1. NH3-aided aqueous reaction of water with the SiGe model cluster Ge(SiH3)(OH)2-SiH3 that breaks the Ge–Si bond, 3 further explicit waters, etchant at 1 mol/L, associative path: ωB97M-V/C-PCM//B3LYP-D4 (remark: this method missed its lab check) Gibbs energy of the reactant complex relative to the separated reactants (25 °C) 16.3 kJ/mol, Gibbs energy of the first intermediate relative to the separated reactants (adduct, 25 °C) 49.7 kJ/mol, Gibbs energy of the second intermediate relative to the separated reactants (with the bond broken and a new group on the center, 25 °C) 105.3 kJ/mol, Gibbs energy of the third transition state relative to the separated reactants (H transfer, 25 °C) 110.4 kJ/mol, Gibbs energy of the product complex relative to the separated reactants (25 °C) -12.9 kJ/mol
2. amorphous SiOCN with 11 at.% H (Si40O40N18C10H14 model), reaction Si-O + HF → Si-F + H-O of one molecule with one Si-O bond, at one 1.65 Å bond picked for a low transition state, with the attacked Si bonded to 1 O, 2 N and 1 C, and the leaving O to 2 Si at an angle of 121° to the bond: PBE0-D3(BJ) on r²SCAN+rVV10 geometries (remark: not checked against measurements; the glass is a bond-switching model) energy of the molecule beside the bond before it reacts (relative to the free gas and the empty glass) -0.57 eV
3. gas-phase electron-impact dissociative ionization e + Nb(NH2)4 → Nb(NH2)3⁺ + NH2 + 2e: CCSD(T)//ωB97X-D3(BJ) (remark: not checked against measurements) thermochemical threshold energy at 0 K 9.72 eV
4. substitutional fluorine impurity (F_O) in amorphous InGaZnO4, charge -1, as a fluoride ion, with two electrons trapped near it, with F bonded to Ga at 1.97 Å, Zn at 2.09 Å, Zn at 2.21 Å: DFT-r2SCAN (remark: a learned potential made the glass; in a larger cell the conduction band may take its electrons) highest harmonic wavenumber of the defect's atoms, with the host held 352 cm-1, Bader charge of that F -0.81 e
5. HfO2(-111) (monoclinic phase, bare surface), etch step *HfBr + HBr(g) → *HfBr-Br + H (on 1 O) (HBr splitting its H-Br bond; once the site has reacted with 1 HBr), 1.31 nm² cell: HSE06-D3(BJ)//r²SCAN+rVV10 (remark: not checked against measurements; other bonds change too; the product isn't quite the equation's) reaction energy (from the separated reactants to the product) -1.11 eV
6. zinc-blende Ge0.5Si0.5, H interstitial (H_i), ordered model, charge +1, no free-carrier scattering: r²SCAN + T-matrix and Boltzmann transport (remark: this method missed its lab check on dopants that give free carriers; the real, disordered material conducts heat much less well; rough, as an atom is too loosely held to be harmonic) lattice thermal conductivity at 300 K (1e17 defects/cm³) 128 W/(m K), lattice thermal conductivity at 300 K (1e18 defects/cm³) 127 W/(m K), lattice thermal conductivity at 300 K (1e19 defects/cm³) 119 W/(m K), lattice thermal conductivity at 300 K (1e20 defects/cm³) 87.8 W/(m K), lattice thermal conductivity at 300 K (1e21 defects/cm³) 43.9 W/(m K)
7. fluorine-terminated rutile SnO2(110) at 9.3 F nm⁻², reaction Sn* + 4 F* + 4 Sn(acac)2(g) → Sn vacancy + Sn(acac)4(g) + 4 SnF(acac)(g) at a top Sn atom (originally bonded to 5 O and 1 F), 1.29 nm² cell: ωB97M-V//r²SCAN+rVV10 (remark: r2SCAN+rVV10 missed its lab check on which materials etch; sensitive to the slab's thickness) overall reaction energy per atom removed 5.45 eV
8. bare W(110) slab, reaction Hf(NEtMe)4 → C12H31HfN4* + H* (by C-H scission; Hf(NEtMe)4 = tetrakis(ethylmethylamido)hafnium) at a full inhibitor layer of 3-hexyne (bound by hexyne → C6H9* + ½ H2; 3.4 per nm²), 1.48 nm² cell: rev-vdW-DF2//r²SCAN+rVV10 (remark: not checked against measurements) transition-state energy (relative to the separated reactants) 1.47 eV, activation barrier (from the adsorbed state) 2.19 eV, shift of the transition-state energy by the inhibitor (inhibited less uninhibited surface, each at its best site) 4.29 eV, reaction energy (from the separated reactants to the adsorbed products) 0.74 eV